Computed values

Calculations on Al2In2Sr3 (C2/m, no. 12) with r2SCAN yield an interband ε2 at 0.5 eV of 25, an interband ε2 at 0.75 eV of 24, an interband ε2 at 1 eV of 21, an interband ε2 at 1.25 eV of 22, an interband ε2 at 1.5 eV of 21 and an interband ε2 at 2 eV of 16.
Calculations on Pt5RhY2 (Pbam, no. 55) with r2SCAN yield a bare plasma frequency ωpl of 4.49 eV, an RMS Fermi velocity of 3.75 ×10⁵ m/s, a λ × ρ0 of 10.4 ×10⁻¹⁶ Ω m², a minimum plasma frequency of 4.04 eV, a highest plasma frequency ωp in any direction of 4.80 eV and a ρ × λ (best axis) of 9.17 ×10⁻¹⁶ Ω m².
Calculations on C5H7N3O2 (P21/c, no. 14) with r2SCAN+rVV10 yield a mean net atomic charge of C from Bader analysis of 0.68 e, a mean net atomic charge of H from Bader analysis of 0.09 e, a mean net atomic charge of O from Bader analysis of -1.19 e and a mean net atomic charge of N from Bader analysis of -0.55 e.
Calculations on InSc2Y (P4/mmm, no. 123) with r2SCAN yield a number of electrons in occupied 5p states per In atom of 2.8 and a normalized first moment of the occupied In 5p projected density of states about EF of -1.81 eV.